DFT results

Within DFT-PBEsol, chlorine impurity diffusion along the Σ7 [1̄11](321) STGB of FCC copper (remark: the same calculation in r2SCAN missed its lab check) is found to have an E_segr vs the solute in its ground-state site in bulk Cu (<0 = bound) of -0.93 eV.